Computed values

When a GaF₃(011̄2) [R3̄c]/Sr₃SiO₅(110) [P4/ncc] heterostructure is calculated with r²SCAN+rVV10 with HSE06 band edges, the valence offset (film less substrate) is -4.67 eV and the conduction offset (film less substrate) is -2.52 eV.